crystal, symmetry, case, functional, remark, "computed direct gap Eg,dir [eV]", observed
In2Ga2SSe3, P3m1, at 0.5 gigapascals, PBE+D2, -, 0.662, -
AlBN2, R3m, (0001) in-plane biaxial strain of -1%, HSE06@PBE, -, 5.417, -
CsPbI3, Pm-3m, on the lattice of CsPbBr3, HSE06+D3(BJ), -, 1.217, -
Ga2PAs, P-4m2, -0.5% biaxial strain in the (100) plane, HSE06@PBE, -, 2.003, "GaP0.5As0.5 (alloy, F-43m): smallest direct gap = 2.04 eV (polycrystal, 1e+17 carriers per cm³, 300 K, electroreflectance)"
löllingite-type ruthenium diarsenide, -, -, AM05, -, 0.808, -
Ru4Ge3Si, R3, -, HSE06, "doubtful: the step to a band edge, which was taken from another method's bands, may not hold here", 0.781, -
alpha-quartz germanium dioxide, P3_221, (0001) in-plane biaxial strain of +2.4%, WC, -, 3.228, "unstrained GeO2 (hexagonal, quartz type, P3121): band gap = 6.6 eV"
TiSiC2, P63mc, -, GW (G0W0@PBEsol), -, 1.727, -
SnGe7Se8, Cm, (001) in-plane biaxial strain of +0.8%, PBE0@PBE, -, 2.226, -
Ga4TeSe3, P3m1, -, HSE06@PBE, -, 1.094, -
GaIn2BP4, Pm, +4.5% [010]/[001] shear strain, r2SCAN+D4, -, 0.424, -
tetragonal barium titanate, -, -, HSE06, -, 3.834, "smallest direct gap = 3.05 eV (tetragonal, single crystal, 298 K, from k^2 extrapolation, optical absorption edge)"
GeSi2N4, P2_1/m, (001) in-plane biaxial strain of -0.8%, PBE, -, 3.569, -
beta-silicon tetrabromide, -, at 0.5 gigapascals, PBE0@PBE, -, 6.226, -
SnSi3Ge4, Pmm2, -, r²SCAN, -, 0.548, -
gallium(II) sulfide (GaS), -, "free-standing 2D crystal, same cell size and shape as GaSe", HSE06@PBE, -, 2.401, -